Meep, on r2SCAN predicts that tetragonal Mg2Au6Ga (space group P42/mnm) has a wire-grid extinction ratio at 365 nm of 18.0 dB and a wire-grid transmittance at 365 nm of 63 %.
r2SCAN+rVV10 predicts that monoclinic Pd5Te (space group C2/m) has a shear modulus of 39 GPa and a Young's modulus of 107 GPa.
r2SCAN+DMFT at 600 K with J = 1.15 eV gives cubic perovskite SrFeO3 (space group Pm-3m) (j: 1.15, double counting: following, bands: r2scan, kelvin: 600) a resistivity's change with a tenth of the assumed scattering rate of 4 %, a paramagnet's power factor at 600 K by DMFT of 0.0 μW/(cm K²) and a paramagnet's electronic thermal conductivity at 600 K by DMFT of 2.7 W/(m K).
r2SCAN, for the best-conducting or the mean polarisation predicts that orthorhombic ScFeAl (space group Amm2) (remark: above a zero of ε1 at 0.29 eV that is too damped to count) has an energy of the lowest plasmon for the best-conducting or the mean polarisation of 15.78 eV.
r²SCAN gives tetragonal MnAu2GeS4 (space group I-4) a formation energy of -0.34 eV/atom.
r2SCAN, from the optical spectrum predicts that rhombohedral Pt3Pb2Te2 (space group R-3m) has a plasma energy of the free electrons of 3.12 eV.
r²SCAN predicts that Pr4Ni3C5 (space group C2/m) has a width of the hyperbolic range of photon energy of 0.00 eV, a chroma C* of 4, a lightness L* of 72, a redness a* of 2, a yellowness b* of 3 and a least plasma energy over polarisations of 1.41 eV.
r²SCAN predicts that Sc2V4O9 (space group P-3c1) has a shear modulus of 87 GPa and a Young's modulus of 229 GPa.